NiPtGa6 [C2/m] was studied in r2SCAN, where its 3d orbital population per Ni atom (occupied states) equals 8.9, its centroid of the occupied Ni 3d PDOS (EF = 0) equals -2.42 eV, its 5d orbital population per Pt atom (occupied states) equals 8.9, its centroid of the occupied Pt 5d PDOS (EF = 0) equals -4.20 eV, its 4s orbital population per Ga atom (occupied states) equals 1.1 and its centroid of the occupied Ga 4s PDOS (EF = 0) equals -6.58 eV.